mBEEF gives tetragonal ordered Ge₀.₅Sn₀.₅Pb₂C₂ in I-4 a formation energy from the elements of 1.13 eV atom⁻¹.
HSE06 hybrid DFT predicts that orthorhombic Ru₂PtAl₃ in Cmmm (at 3 GPa) has a calculated E_gap of 0.00 eV.